First-principles data

[HSE06 hybrid DFT] ordered W₀.₅Mo₀.₅Se₁.₅Te₀.₅ [P3m1, #156], In-on-W substitution (In_W), sublattice concentration 1/4 (remark: doubtful: the moment doesn't fit the electron count, so bands are partly filled on this k-mesh): theoretical maximum gap around the Fermi energy = 0.259 eV, theoretical energy of the lowest unoccupied state relative to the highest occupied state = 0.000 eV, net spin magnetization integrated over the cell = 1.5 μB, highest spin moment of any atom = 0.225 μB
[DFT-LDA] ordered Sn₀.₂₅Si₀.₇₅O₂ [Cmmm, #65], N-on-O substitution (N_O) (next to 2 Si and 1 Sn), 6.25% N doping: cell parameter a = 6.002 Å, unit-cell edge length b = 6.188 Å, c-axis length = 5.648 Å, mean dopant-site bond length (CN = 3) = 1.853 Å, ΔV/V (per-atom volumes) = 0.918 %
[r2SCAN meta-GGA] wurtzite InSb [P6₃mc, #186], (10-10) surface plane, 4.0 Å slab: EA = 3.58 eV; vs experimental value: InSb (F-43m): electron affinity 4.59 eV (300 K)
[SevenNet-0 (machine-learned potential)] ordered W₀.₅Mo₀.₅Si₂ [Imma, #74], (1 1 0) surface plane, 5.9 Å slab: surface energy σ = 1.73 J/m²
[PBE+D3(BJ)] ordered WS₁.₅Te₀.₅ [P3m1, #156], neutral Te vacancy defect (Vac_Te), 24-atom cell, chemical potentials of the pure elements: defect formation energy = 1.57 eV
[rev-vdW-DF2] ordered SnS₀.₅Se₀.₅ [Pmc2₁, #26], 2D slab, 4 layers thick (remark: doubtful): EA = 4.02 eV
[rev-vdW-DF2] ordered CdSe₀.₇₅Te₀.₂₅ [P4/mmm, #123], Cl-on-Te substitution (Cl_Te), sublattice concentration 1/4 (remark: doubtful: the average over energy may be far from the value at the Fermi level itself, and can even change the other way): N(E) within ~0.4 eV of EF = 0.149 states/eV per atom
[DFT (PBEsol)] γ-TiAl [P4/mmm, #123], (1 1 0) surface plane, 8.0 Å slab (remark: doubtful: it includes the strain energy of another functional's geometry): surface energy σ = 1.84 J/m²